First-principles data

bare Cu(100) slab, surface Cu atom (bonded to 8 Cu, and to Zn of the adsorbate; level with the adsorbate-free surface's top heavy atom; one of 4 alike) beside the adsorbed product of the step ZnEt2 → ZnEt* + Et*, surface coverage 0.99 nm⁻² | PBEsol ΔSCF on r2SCAN+rVV10 geometries (remark: its lab check passed, but had no case like this; the product may have lower forms) | EB(Cu 2p3/2) (EF = 0, calibrated to one experimental line) 932.64 eV | Cu 2p3/2 binding energy shift relative to the substrate peak -0.17 eV